crystal, space group, case, theory, result
CaZnGe, P-6m2, -, r2SCAN, plasma energy 2.2 eV; root mean square Fermi speed 0.36 ×10⁶ m/s; coupling weighted logarithmic mean phonon energy 12 meV; coupling weighted root mean square phonon energy 15 meV; lambda times mean square phonon energy 110 meV²; phonon energy below which half of lambda lies 11 meV
ZrSeS2, P21/m, at 600 K, r²SCAN+rVV10, lattice thermal conductivity within one 100 nm grain (a) 3.0 W/(m K); lattice thermal conductivity within one 100 nm grain (b) 7.1 W/(m K); lattice thermal conductivity within one 100 nm grain (c) 0.51 W/(m K)